bixbyite indium oxide, phosphorus atom occupying an indium lattice site, charge +2, on the In site with 6 O at 2.13 to 2.23 Å by r²SCAN (remark: such values missed their lab check, which had only other elements) -> initial-state In 3d BE shift vs. the perfect crystal (avg. of 2 atoms, 3.4 Å from defect center) 0.54 eV, initial-state In 3d BE shift vs. the perfect crystal (avg. of 2 atoms, 3.5 Å from defect center) 0.83 eV, initial-state In 3d BE shift vs. the perfect crystal (avg. of 2 atoms, 3.6 Å from defect center) 0.72 eV, average initial-state In 3d core-level shift (CLS, binding-energy scale) from pristine bulk for 2 atoms in the shell 3.7 Å from the defect center, lower in value of the shell's 2 environments 0.68 eV, initial-state In 3d core-level binding energy shift relative to the pristine crystal for an atom 3.7 Å from the defect center (higher value of 2 inequivalent site types at that distance) 0.80 eV, initial-state In 3d BE shift vs. the perfect crystal (avg. of 2 atoms, 3.8 Å from defect center) 1.00 eV